{"compound": "Ba2TiO4(10-1) (P2_1/c)/RbErO2(10-14) (R-3m) interface", "method": "r2SCAN+rVV10", "interface separation energy [J/m^2]": 0.90, "shortest interatomic distance across the interface [Å]": 2.29, "dipole potential step across the interface [eV]": 0.08}
{"compound": "B in place of Si at the interface of SiO2 on Si(001), graded model", "system": "1.69×10¹⁴ per cm²", "method": "r2SCAN meta-GGA", "remark": "a nearly equal site gives another shift; energies inside the insulator are largely the cost of charging the slab; an idealized interface; this method failed its lab check", "ΔE (substituting for O in bulk SiO2, relative to the main interface site) [eV]": 2.82, "ΔE (substituting for Si in bulk SiO2, relative to the main interface site) [eV]": 3.18}
{"compound": "LaIr2/CdS(000-1) interface", "method": "r2SCAN with HSE06 band edges", "remark": "this method failed its lab check", "n-type Schottky barrier height [eV]": 0.05, "p-type Schottky barrier height [eV]": 2.12}
{"compound": "Hf/InAs(110) interface", "method": "r2SCAN with HSE06 band edges", "remark": "this method failed a lab check: a barrier's change between two contacts on one III–V crystal; this method failed a lab check: a barrier's change between two nitrides or other such compounds on Si or Ge", "n-type Schottky barrier height [eV]": -0.42, "p-type Schottky barrier height [eV]": 0.67}